r²SCAN predicts that Ni2Pd2Cu (space group Cmcm) has a magnetic moment per atom of 0.4 μ_B/atom. r²SCAN predicts that WAs (space group No. 109) has an electronic DOS in a window of about ±0.2 eV centered on the Fermi energy of 0.591 states/eV per atom and an average Fermi velocity of 4.289 10⁵ m/s.